Computed values

[RPBE//rev-vdW-DF2] CH3C(O)NCH2_ads on ruthenium (0001) (remark: the same calculation in rev-vdW-DF2 missed its lab check): ΔE_ads (negative for stable adsorption) = -1.54 eV, E_form using CH4, NH3, H2O and H2 gases as references = 3.81 eV
[r²SCAN+rVV10] iPrOH adsorbed on bare cubic TaN(100), distorted, 0.65 intact molecules per nm² (remark: this method missed its lab check; the thin slab distorts; the surface is metastable, as it has a lower form): binding energy to the surface (negative if bound) = -1.36 eV